{"formula": "orthorhombic Cu2GeSe3", "sg": "#44", "case": "ε_biax = +1% in the (001) plane, all other strains zero", "xc": "PET-MAD-S 1.6 (machine-learned potential)", "strain energy [meV atom⁻¹]": 1.829, "average in-plane stress (tensile positive) [GPa]": 1.312}
{"formula": "HfSeH2", "sg": "#166", "case": "-2% (0001) biaxial strain", "xc": "MACE-MPA-0+D3(BJ) (machine-learned potential)", "strain energy [meV atom⁻¹]": 9.017, "average in-plane stress (tensile positive) [GPa]": -5.982}